Computed values

| Crystal | Space group | Theory | Remark | Result |
|---|---|---|---|---|
| Mg2Pt9Ni | P4/mmm | r²SCAN+rVV10 | - | cell volume per atom 14.7 A^3/atom |
| IrC4N2H4Br2 | Cmmm | r²SCAN+rVV10 | doubtful | cell volume per atom 12.2 A^3/atom |
| HgGa2O2Se2 | P1 | HSE06 | - | me* 0.18 m0 |
| MoPt2Se4Te2 | Cm | BEEF-vdW | - | magnetization M 0.08 Bohr magnetons per atom |